crystal; symmetry; functional; remark; energy of the next band above the CBM at the same k-point, relative to the CBM [eV]; minimum interband spacing to the next-higher band over near-edge electron states [eV]
MgZn₂F₆; P3̄1m; r²SCAN+rVV10; or more; 5.00; 5.00